{"formula": "PbSrFeBiO6", "sg": "F-43m", "case": "at 4 GPa", "xc": "GGA-PBEsol", "atomic volume [A^3/atom]": 13.0}